* SnS2, sheet: HSE06+D3(BJ) ionisation energy 7.4 eV
* WS2, ultrathin sheet, parallel bilayer, S-on-W stacking: DFT-LDA (remark: doubtful) ionisation energy 5.5 eV